{"formula": "Y8C3I10", "sg": "C2/m", "xc": "r²SCAN+rVV10", "ratio of the highest to the intermediate plasma energy ħω_p": 5.7}
{"formula": "KMo₃Se₉", "sg": "No. 1", "xc": "r²SCAN+rVV10", "ratio of the highest to the intermediate plasma energy ħω_p": 5.1}
{"formula": "Cs₂PdSn₆", "sg": "No. 189", "xc": "derived from a sum over the Fermi surface (r²SCAN on LDA's structure, without spin-orbit coupling)", "ratio of the highest to the intermediate plasma energy ħω_p": 4.6}